V2Te2O9 (Fdd2), (100) face by r2SCAN meta-GGA -> specific surface energy 0.57 J/m2
Hf5TiC5 (C2/m) by r2SCAN meta-GGA -> average volume per atom 13.2 A^3/atom